Calculated properties

* bare AlN(10-10), ordered monolayer of the thiol C12H10S (R-SH → RS* + H*, R = biphenyl-4-yl, H* on a surface anion), 2.59 molecules per nm², 2 per cell: BEEF-vdW on rev-vdW-DF2 geometries (remark: this kind of calculation missed its lab check; such changes were mostly too negative) ΔWF upon coating (vacuum-level offset, band bending not included) -0.41 eV
* pristine α-Al2O3(1-102), ordered monolayer of the thiol C6H6S (R-SH → RS* + H*, R = phenyl, H* on a surface anion), 2.74 molecules per nm², 2 per cell: r2SCAN+rVV10 on rev-vdW-DF2 geometries (remark: this kind of calculation missed its lab check; such changes were mostly too negative) ΔWF upon coating (vacuum-level offset, band bending not included) 0.06 eV
* (111) face of bare gold, ordered monolayer of the amine C10H6F17N (R-NH2 → RNH2*, R = 1H,1H,2H,2H-perfluorodecyl), 3.43 molecules per nm², 1 per cell: rev-vdW-DF2 (remark: this kind of calculation missed its lab check; such changes were mostly too negative; without the herringbone reconstruction) change in work function after coating (Δφ) -0.98 eV
* (100) face of bare copper, ordered monolayer of the thiol C7H8S (R-SH → RS* + ½ H2, R = benzyl), 4.51 molecules per nm², 2 per cell: rev-vdW-DF2 (remark: this kind of calculation missed its lab check; without the metal adatoms that real thiolates bind; such changes were mostly too negative) change in work function after coating (Δφ) -1.36 eV
* (111) face of bare silver, ordered monolayer of the alkyne C6H10 (R-C≡CH → RCC* + ½ H2, R = butyl), 4.63 molecules per nm², 1 per cell: optB88-vdW on rev-vdW-DF2 geometries (remark: this kind of calculation missed its lab check; such changes were mostly too negative; noisy by about 0.05 eV) change in work function after coating (Δφ) -1.52 eV
* bare θ-TaN(0001), ending in Ta, ordered monolayer of the carboxylic acid C7H6O2 (R-COOH → RCOO* + ½ H2, R = phenyl), 3.84 molecules per nm², 2 per cell: BEEF-vdW on rev-vdW-DF2 geometries (remark: this kind of calculation missed its lab check; such changes were mostly too negative; a carboxylate has bent over, and binds through its carbon too; a ring has leant over, and binds through its carbons) change in work function after coating (Δφ) -1.61 eV
* bare rutile SnO2(110), ordered monolayer of the thiol C12H23F3S (R-SH → RS* + H*, R = 12,12,12-trifluorododecyl, H* on a surface anion), 4.66 molecules per nm², 2 per cell: r2SCAN+rVV10 on rev-vdW-DF2 geometries (remark: this kind of calculation missed its lab check; sensitive to the slab's thickness; such changes were mostly too negative; may be far off, as the layer closes the slab's gap) ΔWF upon coating (vacuum-level offset, band bending not included) -0.34 eV
* uncoated NiAl(110) substrate, ordered monolayer of the thiol C12H26S (R-SH → RS* + ½ H2, R = dodecyl), 3.46 molecules per nm², 2 per cell: optB88-vdW on rev-vdW-DF2 geometries (remark: this kind of calculation missed its lab check; such changes were mostly too negative; noisy by about 0.05 eV) change in work function after coating (Δφ) -1.02 eV
* bare hexagonal La2O3(0001), ordered monolayer of the thiol C12H26S (R-SH → RS* + H*, R = dodecyl, H* on a surface anion), 2.99 molecules per nm², 2 per cell: r2SCAN+rVV10 on rev-vdW-DF2 geometries (remark: this kind of calculation missed its lab check; such changes were mostly too negative; includes a rearrangement of the surface) ΔWF upon coating (vacuum-level offset, band bending not included) -0.05 eV
* clean (-111) surface of monoclinic ZrO2, ordered monolayer of the phosphonic acid C11H23O3P (R-PO(OH)2 → RPO3H* + H*, R = undec-10-enyl, H* on a surface anion), 2.25 molecules per nm², 1 per cell: BEEF-vdW on rev-vdW-DF2 geometries (remark: this kind of calculation missed its lab check; such changes were mostly too negative; protons moved, so the layer isn't quite the equation's product) ΔWF upon coating (vacuum-level offset, band bending not included) -0.78 eV
* bare rutile TiO2(110), ordered monolayer of the phosphonic acid C6H6F9O3P (R-PO(OH)2 → RPO3H* + H*, R = 1H,1H,2H,2H-perfluorohexyl, H* on a surface anion), 2.09 molecules per nm², 2 per cell: rev-vdW-DF2 (remark: this kind of calculation missed its lab check; sensitive to the slab's thickness; such changes were mostly too negative) ΔWF upon coating (vacuum-level offset, band bending not included) 0.00 eV
* (111) face of bare platinum, ordered monolayer of the phosphonic acid C6H6F9O3P (R-PO(OH)2 → RPO3H* + ½ H2, R = 1H,1H,2H,2H-perfluorohexyl), 3.75 molecules per nm², 1 per cell: BEEF-vdW on rev-vdW-DF2 geometries (remark: this kind of calculation missed its lab check; such changes were mostly too negative) change in work function after coating (Δφ) 0.21 eV
* Ge(100)-(2×1), with one H on each dimer atom, ordered monolayer of the alkene C8H7F9 (Ge-H* + R-CH=CH2 → Ge-CH2CH2R*, R = 1H,1H,2H,2H-perfluorohexyl), 3.13 molecules per nm², 2 per cell: optB88-vdW on rev-vdW-DF2 geometries (remark: this kind of calculation missed its lab check; such changes were mostly too negative) ΔWF upon coating (vacuum-level offset, band bending not included) 0.07 eV
* (111) face of bare rhodium, ordered monolayer of the thiol C11H22S (R-SH → RS* + ½ H2, R = undec-10-enyl), 4.6 molecules per nm², 2 per cell: optB88-vdW on rev-vdW-DF2 geometries (remark: this kind of calculation missed its lab check; such changes were mostly too negative; noisy by about 0.05 eV) change in work function after coating (Δφ) -1.38 eV
* (110) face of bare molybdenum, ordered monolayer of the carboxylic acid C12H25NO2 (R-COOH → RCOO* + ½ H2, R = 11-aminoundecyl), 3.58 molecules per nm², 1 per cell: r2SCAN+rVV10 on rev-vdW-DF2 geometries (remark: this kind of calculation missed its lab check; such changes were mostly too negative; a carboxylate has bent over, and binds through its carbon too) change in work function after coating (Δφ) -1.85 eV
* (110) face of bare niobium, ordered monolayer of the carboxylic acid C19H38O2 (R-COOH → RCOO* + ½ H2, R = octadecyl), 5.21 molecules per nm², 2 per cell: optB88-vdW on rev-vdW-DF2 geometries (remark: this kind of calculation missed its lab check; such changes were mostly too negative; noisy by about 0.05 eV; a carboxylate has bent over, and binds through its carbon too) change in work function after coating (Δφ) -1.07 eV
* bare tetragonal SrTiO3(001), TiO2-ended, ordered monolayer of the carboxylic acid C7H6O2 (R-COOH → RCOO* + H*, R = phenyl, H* on a surface anion), 2.2 molecules per nm², 2 per cell: BEEF-vdW on rev-vdW-DF2 geometries (remark: this kind of calculation missed its lab check; such changes were mostly too negative) ΔWF upon coating (vacuum-level offset, band bending not included) -1.12 eV
* uncoated RuO2(110) substrate, ordered monolayer of the thiol C6H6S (R-SH → RS* + H*, R = phenyl, H* on a surface anion), 5.1 molecules per nm², 2 per cell: BEEF-vdW on rev-vdW-DF2 geometries (remark: this kind of calculation missed its lab check; r2SCAN+rVV10's magnetism here may be an artefact; such changes were mostly too negative; without spin, though the layer may be magnetic) change in work function after coating (Δφ) -2.00 eV
* (0001) face of bare cobalt, ordered monolayer of the alcohol C12H26O (R-OH → RO* + ½ H2, R = dodecyl), 4.76 molecules per nm², 1 per cell: r2SCAN+rVV10 on rev-vdW-DF2 geometries (remark: this kind of calculation missed its lab check; such changes were mostly too negative) change in work function after coating (Δφ) -2.11 eV
* β-Si3N4(0001) terminated with 6.0 OH nm⁻² and 6.0 NH nm⁻², ordered monolayer of the silanetriol C6H7F9O3Si (O-H* + R-Si(OH)3 → O-Si(OH)2R* + H2O, R = 1H,1H,2H,2H-perfluorohexyl), 2 molecules per nm², 1 per cell: rev-vdW-DF2 (remark: this kind of calculation missed its lab check; such changes were mostly too negative; the silanes aren't cross-linked) ΔWF upon coating (vacuum-level offset, band bending not included) -1.41 eV
* (0001) face of bare titanium, ordered monolayer of the phosphonic acid C12H27O3P (R-PO(OH)2 → RPO3H* + ½ H2, R = dodecyl), 3.85 molecules per nm², 2 per cell: BEEF-vdW on rev-vdW-DF2 geometries (remark: this kind of calculation missed its lab check; r2SCAN+rVV10's magnetism here may be an artefact; such changes were mostly too negative; a packing that reacted further is lower, so the layer may not last; without spin, though the layer may be magnetic) change in work function after coating (Δφ) -1.98 eV
* clean wz-ZnO(10-10) surface, ordered monolayer of the carboxylic acid C12H22O2 (R-COOH → RCOO* + H*, R = undec-10-enyl, H* on a surface anion), 2.98 molecules per nm², 1 per cell: r2SCAN+rVV10 on rev-vdW-DF2 geometries (remark: this kind of calculation missed its lab check; such changes were mostly too negative) ΔWF upon coating (vacuum-level offset, band bending not included) -0.49 eV
* uncoated GaN(10-10) substrate, ordered monolayer of the amine C10H6F17N (R-NH2 → RNH2*, R = 1H,1H,2H,2H-perfluorodecyl), 2.43 molecules per nm², 2 per cell: rev-vdW-DF2 (remark: this kind of calculation missed its lab check; such changes were mostly too negative; protons moved, so the layer isn't quite the equation's product) ΔWF upon coating (vacuum-level offset, band bending not included) 0.10 eV
* (0001) face of bare ruthenium, ordered monolayer of the sulfonic acid C10H5F17O3S (R-SO3H → RSO3* + ½ H2, R = 1H,1H,2H,2H-perfluorodecyl), 2.27 molecules per nm², 1 per cell: optB88-vdW on rev-vdW-DF2 geometries (remark: this kind of calculation missed its lab check; such changes were mostly too negative; noisy by about 0.05 eV) change in work function after coating (Δφ) -0.79 eV